compound  symmetry  case  theory  average bond length from S to its 2 closest atoms [Å]
K2Ga2O2TeS  Pmm2, #25  2/2 superlattice  r²SCAN  2.320